Within r²SCAN, Zn$_2$HfTiN$_4$ (Pmn2$_1$) is found to have a r2SCAN electronic dielectric constant of 6.63.

lithium peroxide (Pbca) was studied in r²SCAN, where its crystallographic density D$_x$ equals 2.18 g/cm³ and its atomization energy per atom equals 3.67 eV atom⁻¹. In the lab, Li2O2 (hexagonal, P63/mmc) shows a density of 2.31 g/cm³ (298 K).

KIn2As2 (R-3m) was studied in vdW-DF3-opt2, where its crystallographic density D$_x$ equals 4.64 g/cm³, its energy relative to competing phases equals 44 meV/atom and its density of states at the Fermi level equals 0.28 per eV per atom.

Within HSE, NaInGeO4 (Pnma) is found to have a net spin moment of 0.00 μB per atom.

Mg3CdS4 (R-3m) was studied in r²SCAN+rVV10, where its E$_f$ equals -1.45 eV atom⁻¹.

Within r²SCAN, TlPbBi$_2$NiNb$_3$O$_{13}$ (P1) (temperature: 300) is found to have a Γ$_{4ph}$/Γ$_{total}$ of heat-carrying phonons at 300 K (r2SCAN, BTE) of 16.0 % and a Λ$_{50}$ at 300 K (phonon BTE, r2SCAN) of 19.2 nm.

Within r²SCAN, the (102) surface of chalcopyrite BeSnAs2 (I-42d) is found to have a surface formation energy of 0.87 J/m^2.

Within r²SCAN with independent particles and HSE06's gap, where absorption reaches 1 per μm, Lu2HgS4 (Fd-3m) (gap: HSE06, wavelength: 589, thickness: 500) is found to have an E(α = 1 μm⁻¹) of 1.25 eV.

Ni$_3$WO$_6$ (R3) was studied in r²SCAN+U, where its largest atomic magnetic moment equals 1.68 Bohr magnetons, its volume magnetization μ$_{0M}$ equals 0.00 T and its energy of the lowest non-ferromagnetic order relative to the ferromagnetic state equals -7 meV per magnetic atom.

Within r²SCAN, Tl$_2$Cu$_2$SiTe$_4$ (Ibam) is found to have a crystallographic density D$_x$ of 6.90 g/cm³, an energy relative to competing phases of 44 meV/atom, an atomization energy per atom of 3.05 eV atom⁻¹ and a density of states at the Fermi level of 0.06 per eV per atom.

NbBi (P4/nmm) was studied in r²SCAN, where its room-temperature resistivity equals 47.4 μΩ cm.

Within HSEsol, CdAlSiAs$_3$ (P2$_1$) is found to have a net spin moment of 0.00 μB per atom.

the Ag$_3$Cu$_5$O$_4$ (20$\bar{1}$) surface (C2/m) was studied in r²SCAN+U, where its surface formation energy equals 0.65 J/m^2.

Cs$_2$BeSnTe$_4$ (C2/c) was studied in r²SCAN, where its average volume per atom equals 40.2 Å³/atom.

Within r²SCAN, CsTiMoO$_4$(AsO$_4$) (P3) is found to have a net spin moment of 0.00 μB per atom.

Within Boltzmann equation in PET-MAD, on a structure that the potential relaxed and DFT didn't, ZnNiO$_3$ (R$\bar{3}$) (temperature: 300) is found to have an average phonon thermal conductivity at 300 K from Boltzmann transport with an ML potential of 10.58 W m-1 K-1, a maximum directional lattice thermal conductivity κ$_{lat}$ at T = 300 K (BTE with MLIP force constants) of 11.82 W m-1 K-1, a κ$_L$ along the lowest-κ direction at 300 K (MLIP, BTE) of 8.10 W m-1 K-1, an anisotropy factor κ$_{lat}$(max)/κ$_{lat}$(min) at T = 300 K from the BTE with MLIP force constants of 1.46, a κ$_L$,avg (300 K, isotopically pure, BTE, MLIP) of 10.83 W m-1 K-1 and an average phonon linewidth-to-frequency ratio at 300 K from the Boltzmann transport equation with a machine-learned interatomic potential of 1.29 %.

GaAlS$_2$ (R3m) was studied in r²SCAN+rVV10, where its crystallographic density D$_x$ equals 3.10 g/cm³, its energy relative to competing phases equals 80 meV/atom and its atomization energy per atom equals 4.13 eV atom⁻¹.

Within r²SCAN, the YMnCo$_4$ (112) surface (I$\bar{4}$m2) is found to have a surface formation energy of 1.92 J/m^2.

La$_7$Te$_8$ (Fm$\bar{3}$m) was studied in r²SCAN+rVV10, where its net spin moment equals 0.00 μB per atom.

YZrPd6 (P4/mmm) was studied in r²SCAN, where its crystallographic density D$_x$ equals 10.27 g/cm³, its energy relative to competing phases equals -5 meV/atom, its atomization energy per atom equals 5.18 eV atom⁻¹ and its density of states at the Fermi level equals 0.19 per eV per atom.

Within Boltzmann equation in r²SCAN, Gd3LuGe4O14 (R-3m) (temperature: 300) (remark: without scattering by spins) is found to have a mean phonon thermal conductivity at 300 K calculated with the r2SCAN functional of 3.6 W m-1 K-1, a smallest principal value of the lattice thermal conductivity tensor at 300 K from the Boltzmann transport equation with r²SCAN of 3.48 W m-1 K-1 and a r2SCAN Boltzmann-transport lattice thermal conductivity anisotropy (highest/lowest direction) at 300 K of 1.12.

Within r²SCAN, Mn$_2$TaAl (Fm$\bar{3}$m) is found to have a net spin moment of 1.15 μB per atom.

Within r²SCAN+rVV10, magnesium tin nitride (R$\bar{3}$m) is found to have an average volume per atom of 11.1 Å³/atom.

Within HSE, RbMn$_4$O$_8$ (C2/m) is found to have a calculated band gap E$_g$ of 1.61 eV.